Simulation summary

GGA-PBEsol run on ZnAl3 [C2/m, no. 12] finished: polycrystalline transverse sound velocity = 2.850 km s⁻¹, θ_D^el = 379.9 K
PBEsol+D3(BJ) run on BiSbSeTe2 [R3m, no. 160], two-dimensional structure, number of layers: 3 (remark: doubtful) finished: conduction band minimum below the vacuum level = 5.17 eV
r²SCAN run on Rb2ReCl6 [Fm-3m, no. 225], (111) face, film thickness 11.5 Å (remark: not the ground state) finished: conduction band minimum below the vacuum level = 3.90 eV
GGA-PBEsol run on Sc6GeSe2S3 [C2/m, no. 12] finished: lowest ω_opt(Γ) (< 0 if imaginary) = 112.9 1/cm
LDA run on PtSSe, I substituting for Se (site 3 of 4) in a sheet, 1 in 12 (remark: doubtful: it includes the strain energy of another functional's geometry) finished: substitution energy = 0.44 eV
r2SCAN0 run on In3Ga4P3As4 [R3m], Cd substituting for In (next to 4 As), 1 in 9 (remark: doubtful) finished: total spin moment m_s of the cell = 0.000 Bohr magnetons, highest spin moment of any atom = 0.000 Bohr magnetons
HISS run on Mg5Pt3 [P-1], neutral Mg vacancy (site 3 of 3), 32-atom cell finished: electronic density of states near the Fermi level (within about 0.4 eV) = 0.269 states/eV per atom
HSE06 run on HfZrAsP [P-3m1, no. 164], (11-20) face, film thickness 7.4 Å finished: calculated band-gap energy = 0.00 eV